DFT results

According to r2SCAN+rVV10, (K,Nb)-substituted perovskite BaTiO$_{3}$ with 1 K_Ba and 1 Nb_Ti in a 8-f.u. cell (single quasirandom supercell with Cm symmetry at zero stress) (remark: not checked against measurements) has an avg. bond distance for Nb of 1.992 angstrom, a shortest Nb–ligand distance of 1.923 angstrom, a Nb-site ECoN of 5.9, a maximum atomic displacement of Nb relative to its ideal position of 0.10 angstrom and a maximum atomic displacement of O relative to its ideal position of 0.05 angstrom.